Q: What does r2SCAN with semicore states give for an O atom (bonded to 2 Ga at 1.77 to 1.78 Å) in amorphous In-Ga oxide (In:Ga = 1:2) (defect-free, quenched sample 8) (remark: such values missed their lab check; a learned potential made the glass; the sign means little, as η is near 1)?
A: The C_Q(¹⁷O) is -5.06 MHz.

Q: What does LAK on r2SCAN geometries give for an O atom (bonded to 4 In; 2.90 Å from the defect) at an O vacancy holding one H (charge -1; as H on metal; the missing O was bonded to 4 In; nearest metals In at 1.6 Å, In at 2.0 Å, In at 2.3 Å, In at 2.7 Å and In at 3.8 Å) in amorphous In-Ga-Zn oxide (In:Ga:Zn = 4:1:1) (remark: such values missed their lab check; a learned potential made the glass; it may ionize in a larger cell; metals trap two of the electrons, and in HSE06 such forms are almost never as stable as charge +1)?
A: The C_Q(¹⁷O) is -2.55 MHz.

Task: estimate the r²SCAN result for an O atom (bonded to 1 In and 2 Ga; 3.43 Å from the defect) at an O vacancy holding two H (charge +2; as one H on metal and a hydroxyl; the missing O was bonded to 2 In and 2 Ga; nearest metals Ga at 1.8 Å, Ga at 1.9 Å, In at 2.7 Å, In at 3.2 Å and Ga at 3.5 Å) in amorphous InGaO_x (In/Ga = 2/1) (remark: such values missed their lab check; a learned potential made the glass; includes a lasting rearrangement of the glass).
Answer: C_Q(¹⁷O) 5.36 MHz and asymmetry parameter η of the electric field gradient tensor 0.63

Task: estimate the r2SCAN with semicore states result for an O atom (bonded to 1 Ga and 2 Zn at 1.85 to 2.03 Å) in amorphous In-Ga-Zn oxide (In:Ga:Zn = 1:3:6) (defect-free, quenched sample 8) (remark: such values missed their lab check; a learned potential made the glass).
Answer: C_Q(¹⁷O) 5.63 MHz